DFT results

When O_i point defect near the SiO2-on-Si3N4 interface (depth of 1.4 Å in amorphous Si3N4 from interface 2, 2 Si neighbor(s) in charge state +2, 2 Si neighbor(s) in charge state -2) is calculated with HISS (remark: one site in one model; a metastable level in HSE06; its depth differs with its charge; the same calculation in HSE06 missed its lab check), the 0/-1 trap level above the valence band edge of amorphous Si3N4 is 2.96 eV and the -1/-2 trap level above the valence band edge of amorphous Si3N4 is 1.11 eV.